Computed values

- monoclinic La2IrCu (P2_1/m): r2SCAN permittivity at 633 nm (ε1) 0.96, permittivity at 633 nm (ε2) 16
- monoclinic Pd2Au3Zn4 (C2/m): r2SCAN mean Bader charge (Pd) -0.32 e, mean Bader charge (Au) -0.53 e, mean Bader charge (Zn) 0.56 e
- Sr2SnMoO6 (P21/c): r2SCAN net magnetic moment 0.2 μB per atom
- Ba2Pt8As (Amm2): r2SCAN unscreened plasma energy of free electrons 3.22 eV, least unscreened plasma energy over polarisations 2.53 eV, plasmonic quality −ε1/ε2 at 633 nm 0.17, sunlight absorbed by an opaque piece 40 %, daylight through a 10 nm film 23 %, width of hyperbolic range 0.00 eV
- orthorhombic V4NiGa (Cmmm): r2SCAN volume 13 Å³ per atom
- tetragonal Ba2LaZn2TaO8 (P4/mmm): r2SCAN field gradient Vzz (Ta) -28.6 ×10²¹ V/m², field gradient's asymmetry (Ta) 0.00, quadrupole coupling size (Ta) 2192 MHz, highest NQR line (Ta) 470 MHz
- Cr14VS20 (C2/m): r2SCAN nearest neighbours (Cr–S) 2.36 Å, nearest neighbours (V–S) 2.46 Å
- Y3Cu4As4O2 (I4/mmm): r2SCAN quadrupole coupling size (O) 0.532 MHz, highest NQR line (O) 0.160 MHz
- trigonal Ba3LaRh2O9 (P-3m1): r2SCAN log moment slope with log volume 0.07, hydrostatic bulk modulus 132 GPa
- tetragonal NaScVF6 (P4_2nm): HSE06 sizes of the largest moments within atomic spheres (V) 2.29 μB
- orthorhombic Fe2NiPt6 (Fmmm): r2SCAN log moment slope with log volume 0.39, hydrostatic bulk modulus 238 GPa
- Rb2LuSi4O10F (P21/m): r2SCAN electron mass (at 14° from c) 0.51 m_e, electron mass (across that direction) 0.49 m_e